When CN₂Ti₄ in Cmcm, #63 is calculated with r2SCAN, the net spin moment is 0.00 Bohr magnetons per atom. When Ca₅N₆Si₂ in C2/c, #15 is calculated with r2SCAN, the net spin moment is 0.00 Bohr magnetons per atom. We ran r2SCAN on PdPrSn in P-62m, #189 (remark: 4f moments left out) and found that its net spin moment is 0.00 Bohr magnetons per atom. When Ho2WO6 in P2/c is calculated with r2SCAN (remark: 4f moments left out), the net spin moment is 0.00 Bohr magnetons per atom. We ran r2SCAN on orthorhombic Mo₃O₁₂Sc₂ and found that its net spin moment is 0.00 Bohr magnetons per atom. We ran r2SCAN+U on BMn₂O₄ in P2₁/c, #14 and found that its net spin moment is 0.00 Bohr magnetons per atom. When CoO₂ in C2/m, #12 is calculated with r2SCAN+U, the net spin moment is 0.00 Bohr magnetons per atom. When perovskite AlCTi₃ is calculated with r2SCAN, the net spin moment is 0.00 Bohr magnetons per atom. We ran r2SCAN+U+rVV10 on MnO₄W in P2/c, #13 and found that its net spin moment is 0.00 Bohr magnetons per atom. We ran r2SCAN+U on rhombohedral F₃Fe in R-3c, #167 and found that its net spin moment is 0.00 Bohr magnetons per atom. When Au₄Pd₂Pm in I4/mmm, #139 is calculated with r2SCAN (remark: 4f moments left out), the net spin moment is 0.00 Bohr magnetons per atom. When body-centered cubic Ag₃O₄P is calculated with r2SCANh, the net spin moment is 0.00 Bohr magnetons per atom. We ran r2SCAN+rVV10 on Al₃₁Bi₁₆IrSb₁₆ in C2, #5 and found that its net spin moment is 0.00 Bohr magnetons per atom. We ran r2SCANh on Ag₂₄CS₃₂Sb₇ in Cm, #8 and found that its net spin moment is 0.00 Bohr magnetons per atom. When MoTe in P6₃/m, #176 is calculated with PBEsol, the net spin moment is 0.00 Bohr magnetons per atom. We ran r2SCAN+U on O₄₈Sc₇Sr₁₆TiW₈ in P-1, #2 (remark: the magnetic order is undecided) and found that its net spin moment is 0.11 Bohr magnetons per atom. When CaPdIn in P-62m is calculated with r2SCAN, the net spin moment is 0.00 Bohr magnetons per atom. When RbCu3TiSe4 in P-43m is calculated with r2SCAN+rVV10, the net spin moment is 0.00 Bohr magnetons per atom. When CuLa₃Si₂ in Pnma, #62 is calculated with r2SCAN+rVV10 (remark: the magnetic order is undecided), the net spin moment is 0.30 Bohr magnetons per atom. When CaS₄Sc₂ in Pnma, #62 is calculated with r2SCAN+rVV10, the net spin moment is 0.00 Bohr magnetons per atom. When FeMg₆O₈ in Fm-3m, #225 is calculated with r2SCAN+U, the net spin moment is 0.00 Bohr magnetons per atom. We ran r2SCAN on MgN₂Ti in R-3m, #166 and found that its net spin moment is 0.00 Bohr magnetons per atom. When ordered Mg₀.₇₅Zn₀.₂₅Se in P-43m, #215 is calculated with r2SCAN+rVV10, the net spin moment is 0.00 Bohr magnetons per atom. When Ba₂Cr₂F₁₁Rb in I4/mmm, #139 is calculated with r2SCAN+U, the net spin moment is 0.00 Bohr magnetons per atom.